## NaBiS<sub>2</sub> in R-3m, No. 166, -0.8% (0001) biaxial strain
PBEsol results
elastic strain energy: 1.022 meV per atom
mean biaxial stress (tension positive): -0.792 GPa

## MnFe<sub>2</sub>Co<sub>2</sub>Ni<sub>7</sub> in Pmmm, No. 47, -3% (001) biaxial strain, out-of-plane dimension fixed
PET-OMat-S (machine-learned potential) results
elastic strain energy: 22.40 meV per atom
mean biaxial stress (tension positive): -11.08 GPa

## HfTiSe2Te2, sheet, +1% biaxial strain in its plane
PET-MAD-S 1.6 (machine-learned potential) results
elastic strain energy: 1.790 meV per atom
average in-plane stress (tensile positive): 0.678 N/m

## InGa3Al2P2As4 in P1, +2% uniaxial strain along [100]
GFN1-xTB (tight binding) results
elastic strain energy: 2.333 meV per atom
uniaxial stress (tension positive): 1.637 GPa

## 10H-ZnS in P63mc, -1.5% uniaxial strain along [11-20], other dimensions held
Stillinger-Weber (force field) results
elastic strain energy: 1.726 meV per atom
uniaxial stress (tension positive): -2.027 GPa

## NbTi3O8 in C2/m, +2.4% biaxial strain in the (100) plane, other dimensions held
PET-MAD-S 1.6 (machine-learned potential) results
elastic strain energy: 18.53 meV per atom
mean biaxial stress (tension positive): 11.00 GPa

## ordered PbZr<sub>0.5</sub>Ti<sub>0.5</sub>O<sub>3</sub> in Amm2, No. 38, +2% [010] uniaxial strain, lateral dimensions fixed
PET-OMat-S (machine-learned potential) results
elastic strain energy: 3.545 meV per atom
uniaxial stress (tension positive): 3.841 GPa

## Ti<sub>3</sub>CN<sub>2</sub> in P-3m1, No. 164, +1% (0001) biaxial strain
CHGNet 0.3.0 (machine-learned potential) results
elastic strain energy: 2.143 meV per atom
mean biaxial stress (tension positive): 3.411 GPa